Formula	System	Theory	Shortest C–Ru bond length between adsorbate and surface [Å]	C–H bond length in the adsorbate [Å]
CH3 on CH2CHCHCH2/Ru(0001) at a precoverage of 2.0 CH2CHCHCH2/nm²	slab area 1.02 × 10⁻¹⁴ cm² per cell	rev-vdW-DF2	2.25	1.12